Computed values

formula & symmetry & case & theory & remark & result \\
\hline
homogeneous gas-phase protolytic reaction between MoOCl$_{2}$F$_{2}$ and HF producing MoOClF$_{3}$ and HCl & - & - & PBE0-D3(BJ)//ωB97X-D3(BJ) & the same calculation in ωB97M-V missed its lab check on transition metals' reaction enthalpies & reaction enthalpy at 298 K -10.9 kJ/mol \\
Pd2Si & P-62m & Cr migration by the vacancy mechanism, on Pd's site, paired with a vacancy of Pd & optB86b-vdW on r²SCAN geometries & not checked against measurements & solute-vacancy binding energy (positive if they attract) 0.09 eV \\
In-Zn-O in the amorphous phase (In:Zn at. ratio 5:1) & - & In atom (neighbours O at 2.10, 2.15, 2.20 and 2.20 Å; H at 1.82 Å; nearest metal Zn at 3.28 Å; 1.82 Å from the defect) at an O vacancy holding two H (charge 0; as two H on metals; the missing O was bonded to 3 In; nearest metals In at 1.8 Å, In at 2.3 Å, In at 2.4 Å, In at 3.1 Å and In at 3.3 Å) & HSE06 on r²SCAN geometries & such values missed their lab check, which had only other elements; a learned potential made the glass & quadrupole coupling C_Q of ¹¹⁵In 268 MHz; field-gradient asymmetry η 0.55 \\
HfSiO4 & I41/amd & F on O's site next to a vacancy of Hf, charge 0, spin 1/2, about C1 symmetry, nucleus: Hf with 8 O at 2.11 to 2.27 Å, 4.17 Å from the atom with the most spin & DD-PBE0 on HSE06 geometries & this charge is never the stable one & net spin on the atom (in its Voronoi cell) 0.000 electrons \\
4H-SiC & - & defect pair of Cl incorporated on the C sublattice and Sc incorporated on the Si sublattice, 4H polytype, charge -2, on the C site with 4 Si at 1.88 to 1.90 Å and the Si site with 4 C at 1.88 to 1.89 Å, atom: Sc with 3 C at 2.07 to 2.14 Å and 1 Cl at 2.31 Å, part of the defect & r²SCAN ΔSCF & such values missed their lab check, which had only other elements; less sure, as charge may have moved towards the hole & core-level Sc 2p binding-energy shift (relative to Sc on Si's site at charge -1) 0.06 eV; final-state (screening) part of the Sc 2p shift (relative to Sc on Si's site at charge -1) -0.39 eV \\
ZrCp2Cl2 adsorbed on Si-terminated ZrSi2(021) (axes c < a < b) & - & - & rev-vdW-DF2 & this method missed its lab check & adsorption energy (negative if bound) -1.10 eV; formation energy (against Zr(s), CH4(g), HCl(g) and H2(g)) 5.44 eV \\
hydrogen-passivated Si$_{0.5}$Ge$_{0.5}$(100)-2×1 surface with a single H bonded to every dimer atom & - & etch step Cl2(g) → Cl (on a further Si) + Cl (on the site's neighbour Si), with the surface's Si-Si parted, and Si-H formed (the first reaction of Cl2 near the Si-Si back bond of (*GeH)(*Si)2SiH), near the site: one Si that starts bonded to Si at 2.35, Ge at 2.38, Ge at 2.40 and Ge at 2.41 Å, 1.22 nm² cell & r²SCAN+rVV10 & one random arrangement of the alloy & Cl-Cl distance at the transition state (a bond that the reaction breaks) 2.60 Å \\
Si$_{2}$H$_{6}$ adsorbed on chlorinated m-HfO$_{2}$($\bar{1}$11) (2.3 nm⁻² terminal Cl, 6.9 nm⁻² bridging Cl) & - & undissociated, 0.76 molecules/nm² & HSE06-D3//r²SCAN+rVV10 & not checked against measurements & adsorption energy (negative if bound) -0.44 eV \\
C on Si's site near the interface of SiO2 on the polar faces of 4H-SiC & - & 5.2 Å into the amorphous SiO2 from interface 2, the C face, (000-1), of 4H-SiC against SiO2, at a site bonded to 4 O & HSE06 & one site in one model; this method missed its lab check & effective correlation energy U (charge 0) 5.67 eV \\
a-Al$_{2}$O$_{3}$ between two TiN(001) contacts & - & N atom (bonded to 1 H at 1.04 Å and 3 Ti at 2.14 to 2.16 Å; bonded to the added H; 4.2 Å into the electrode from the electrode's other outer plane) at interstitial H (3.6 Å into the electrode from the electrode's outer plane) in a stack & PBEsol ΔSCF on r²SCAN geometries & atoms' shifts narrowly missed their lab check; one small model of the interface; the stack has a lower, rebuilt form & core-level N 1s binding energy (from the Fermi level, calibrated to one measured line) 398.08 eV; core-level N 1s binding-energy shift (relative to the mean line inside the electrode without the defect) 0.71 eV; initial-state part of the N 1s shift (relative to the mean line inside the electrode without the defect) 0.43 eV; final-state (screening) part of the N 1s shift (relative to the mean line inside the electrode without the defect) 0.28 eV \\
antipolar Pbca-ZrO$_{2}$ with 6.25% of the host cations replaced by lanthanum and 3.12% by tungsten & - & fully relaxed, single Zr$_{29}$La$_{2}$WO$_{64}$ SQS & r²SCAN+rVV10 & - & effective coordination number of O 3.3; mean bond length of O 2.144 Å \\
gas-phase abstraction from Hf(CH$_{3}$O)$_{4}$ by OH to form Hf(CH$_{3}$O)$_{3}$(HCHO) and H$_{2}$O & - & - & ωB97X-D3(BJ) & - & Hirshfeld charge on the Hf in the first product 0.89 e; O-H distance (new bond in the second product) 0.96 Å; O-H Mayer bond order (new bond in the second product) 1.00; Hirshfeld charge on the O in the second product -0.33 e \\
Ta$_{2}$O$_{5}$ (amorphous) & - & reaction Ta-O + HCl → Ta-Cl + H-O of one molecule with one Ta-O bond, transition state at one 2.01 Å bond chosen for its low TS energy, attacked Ta coordinated by 5 O, leaving O by 3 Ta at 100° and 141° to that bond & r²SCAN+rVV10 & a learned potential made the glass; the attacked bond doesn't fully break & Bader charge of the attacked Ta 2.91 e; Bader charge of the leaving O -1.28 e; Bader charge of the molecule's Cl -0.52 e; Bader charge of the transferred H 0.49 e \\
reaction Ti(N(CH3)2)3* → Ti(N(CH3)2)2* + N(CH3)2* on Si/Ti-terminated C54-TiSi2(131) (axes a < b < c) & - & - & optB88-vdW//rev-vdW-DF2 & this method puts whole depositions too far uphill & reaction energy (each species adsorbed separately) -0.15 eV \\
monoclinic ZrO2 & P21/c & As on O's site, on the 4e site with 3 Zr + 1 O neighbours at a mean 2.21 Å & HSE06 & - & distance from the As atom to its nearest neighbour, O (charge +7) 1.74 Å; displacement of the As atom from the lattice site (charge +7) 1.83 Å \\
uncoated NiAl(110) substrate & - & ordered monolayer of the thiol C12H23F3S (R-SH → RS* + ½ H2, R = 12,12,12-trifluorododecyl), 3.46 molecules per square nanometre, with 2 in the computational cell & BEEF-vdW on rev-vdW-DF2 geometries & not checked against measurements & reaction energy per molecule (from the uncoated surface and the gas, negative if favourable) -1.76 eV; work function of the uncoated surface 4.89 eV \\
sphalerite ZnSe & - & Ti incorporated on the Zn sublattice, total magnetic moment 1 μB for q = +1 and 2 μB for q = 0 & r2SCAN & such values missed their lab check & emission width at 0 K (electron capture at charge +1) 0.18 eV; emission width at 0 K (hole capture at charge 0) 0.18 eV \\
bare Rh(111) & - & ordered monolayer of the carboxylic acid C9H18O2 (R-COOH → RCOO* + ½ H2, R = octyl), 5.36 molecules per nm², 1 per cell & rev-vdW-DF2 & - & number of gauche bonds in the tails 0 per cell; mean number of bonds to the surface 2 per molecule; mean bond length from the molecule's O to the surface's Rh 2.08 Å \\
amorphous In-Ga-Zn oxide (In:Ga:Zn = 2:1:3) & - & In atom (bonded to 6 O; 3.65 Å from the defect) at an O vacancy (charge 0; the missing O was bonded to 2 In and 2 Zn; nearest metals Zn at 1.4 Å, In at 1.8 Å, Zn at 1.9 Å, In at 2.5 Å and In at 3.5 Å) & LAK on r²SCAN geometries & such values missed their lab check, which had only other elements; a learned potential made the glass & quadrupole coupling C_Q of ¹¹⁵In 150 MHz \\
Si dangling bond back-bonded to three Si atoms near the HfSiO$_{4}$/Si(001) interface & - & 0.6 Å into the Si from interface 1, the upper (001) face of Si against HfSiO4, total charge 0, reaction: Si• + H2S → Si-SH + H & r²SCAN+rVV10 & one path at one site in one model; the released atom ends up bonded, not free; an end point may not be fully relaxed; the path dips below its start; not checked against measurements & reaction energy (final less initial state) 0.20 eV \\
substitutional Si on the Hf site with a paired O vacancy at the 180° domain boundary on the (100) plane in polar Pca2₁ HfO$_{2}$ & - & tetragonal distortion reversed and polar layers not offset, charge 0, defect at fractional (0, 0, 0) and (0.25, -0.25, 0.25) of the non-polar parent cell, 3-coordinate O site, areal density one defect per 51 Å² of wall & PBEsol on r²SCAN+rVV10 geometries & not checked against measurements; the defect partly reverses its neighbours; the wall is held partway through a step, so it depends on the defects' spacing & binding energy to the wall (positive if they attract) 0.736 eV \\
exit-channel complex of the gas-phase Ta(CH$_{3}$O)$_{2}$(CH$_{3}$)$_{3}$ + Al(CH$_{3}$)$_{3}$ → Ta(CH$_{3}$O)(CH$_{3}$)$_{4}$ + Al(CH$_{3}$O)(CH$_{3}$)$_{2}$ ligand exchange & - & singlet state & ωB97X-D3(BJ) & - & Ta-O distance (bond that the reaction breaks) 2.14 Å; Ta-O Mayer bond order (bond that the reaction breaks) 0.51; Al-C distance (bond that the reaction breaks) 3.57 Å; Al-C Mayer bond order (bond that the reaction breaks) 0.00; Ta-C distance (bond that the reaction forms) 2.18 Å; Ta-C Mayer bond order (bond that the reaction forms) 1.17 \\
a shorted capacitor of polar (Pca21) ZrO2 (001) between Co-ended CoSi2(001) electrodes & - & 8 cation planes thick, fluorite-type CoSi2 strained to fit the film, abrupt single-domain model, polarization counted from cubic fluorite & self-consistent HSE06 on r²SCAN+rVV10 geometries & not checked against measurements; sensitive to the k-mesh; a hybrid is unreliable in the metal & out-of-plane electric field in the film (negative if it opposes the polarization) 9.7 MV/cm \\
homogeneous gas-phase protolytic reaction between Sn(CH$_{3}$)$_{4}$ and PH$_{3}$ producing Sn(CH$_{3}$)$_{3}$(PH$_{2}$) and CH$_{4}$ & - & - & ωB97X-D3(BJ) & - & Sn-C distance (reacting bond in the first reactant) 2.14 Å; Sn-C Mayer bond order (reacting bond in the first reactant) 1.02; Hirshfeld charge on the Sn in the first reactant 0.52 e; H-P distance (reacting bond in the second reactant) 1.42 Å; H-P Mayer bond order (reacting bond in the second reactant) 0.98 \\
Ti$_{5}$Si$_{3}$ & P6$_{3}$/mcm, hexagonal & B interstitial, energetically preferred site, surrounded by 6 Ti, B chemical potential set by rhombohedral α-B & r²SCAN+rVV10 on rescaled r²SCAN geometries & not checked against measurements & solution energy (without zero-point energy) -1.11 eV \\
Ni2Si & Pnma & Co migration by the vacancy mechanism, on Ni's site, paired with a vacancy of Ni, axes b < a < c & optB86b-vdW on r²SCAN geometries & - & magnetic moment of Co (at the transition state) 0 μB \\
regular Si-Si bond with added OH near the interface of nitrided SiO2 on Si(001) & - & in the silicon, 1.2 Å away from interface 1 & HSE06 & one site in one model; a lower structure may be missing; this method missed its lab check & transition level above valence band of Si (+1/-1) 1.11 eV \\
Si$_{3}$N$_{4}$(0001) (β phase, OH: 6.0 nm⁻², NH: 6.0 nm⁻²) & - & N atom (in C11H24HfN3; bonded to H, 2 C and Hf) of reacted HfCp(NMe2)3 (turned into C11H24HfN3 (with H from the slab, on O)), at a coverage of 0.67/nm² & PBEsol ΔSCF on r²SCAN+rVV10 geometries & its lab check passed, but had no case like this; the surface is metastable, as it has a lower form; other products may be lower & core-level N 1s binding energy (from the vacuum level of the adsorbate-free surface, calibrated to one measured line) 405.39 eV; core-level N 1s binding-energy shift (relative to the substrate's own line) 2.48 eV \\
O_i in a-In-Ga-Zn-O (In:Ga:Zn = 2:1:2) & - & - & r2SCAN & a learned potential made the glass; not checked against measurements; it may sooner change its charge at some sites; a lower hop is often missed & standard deviation over sites of the lowest single-hop barrier (charge -2, the spare oxide ion moves on) 0.24 eV \\
the gas-phase silylation WO2Cl2 + SiHCl3 → WO2(SiCl3)Cl + HCl & - & - & ωB97X-D3(BJ) & - & W-Cl distance (reacting bond in the first reactant) 2.25 Å; W-Cl Mayer bond order (reacting bond in the first reactant) 1.09; Hirshfeld charge on the W in the first reactant 0.78 e; H-Si distance (reacting bond in the second reactant) 1.47 Å; H-Si Mayer bond order (reacting bond in the second reactant) 0.94 \\
Zn on In's site beside a vacancy of Se in free-standing monolayer InSe & - & - & rev-vdW-DF2 & such values missed their lab check & transition level above valence band (+1/0) 0.47 eV; transition level below conduction band (+1/0) 0.99 eV; transition level relative to the vacuum level (+1/0) -5.69 eV; transition level above valence band (0/-1) 0.90 eV; transition level below conduction band (0/-1) 0.57 eV; transition level relative to the vacuum level (0/-1) -5.26 eV \\
polar orthorhombic (Pca21) ZrO$_{2}$ with S on 6.25% of the anion sites & - & unclamped Zr$_{32}$O$_{60}$S$_{4}$ supercell, homogeneous polarization inversion that interconverts the polar and nonpolar layers & LDA & the same calculation in r2SCAN+rVV10 missed its lab check; real films switch at far lower fields & intrinsic coercive field from the path's steepest slope (forward) 15.1 MV/cm; intrinsic coercive field from the path's steepest slope (backward) 9.5 MV/cm \\